First-principles data

Crystal & Space group & System & Method & Remark & Result \\
\hline
ZrSi2C2Sn & P3m1 & - & PBEsol & - & D(E) averaged from about 0.2 eV below to about 0.2 eV above E$_{F}$ 0.561 states/eV per atom \\
Hf2ZrMoN4 & P3m1 & +1% biaxial strain in the (0001) plane & r²SCAN+rVV10 & - & D(E) averaged from about 0.2 eV below to about 0.2 eV above E$_{F}$ 0.348 states/eV per atom \\
Sc$_{3}$V$_{3}$Tl$_{2}$C$_{2}$ & P-4m2, tetragonal & -0.5% biaxial strain parallel to (110) & LDA & - & D(E) averaged from about 0.2 eV below to about 0.2 eV above E$_{F}$ 0.618 states/eV per atom; spin polarisation near the Fermi level -14.27 %; largest local spin magnetic moment μ$_{spin}$ 1.138 μ_B \\
Sb & Pm-3m & - & PBE & doubtful & D(E) averaged from about 0.2 eV below to about 0.2 eV above E$_{F}$ 0.517 states/eV per atom \\
SnSi3C4 & Pm & - & PBEsol & - & D(E) averaged from about 0.2 eV below to about 0.2 eV above E$_{F}$ 0.208 states/eV per atom \\
InAlPBi & P3m1, trigonal & with the lattice vectors of InAlPSb & PBE & - & D(E) averaged from about 0.2 eV below to about 0.2 eV above E$_{F}$ 0.246 states/eV per atom; average band velocity magnitude at E$_{F}$ 3.362 10⁵ m/s \\
YTaAg3Ga3 & P-4m2 & +1.5% biaxial strain in the (110) plane, other dimensions held & r²SCAN & doubtful & D(E) averaged from about 0.2 eV below to about 0.2 eV above E$_{F}$ 0.464 states/eV per atom \\
Zr$_{3}$VC$_{4}$ & Pm-3m, cubic & - & r²SCAN & - & D(E) averaged from about 0.2 eV below to about 0.2 eV above E$_{F}$ 0.323 states/eV per atom \\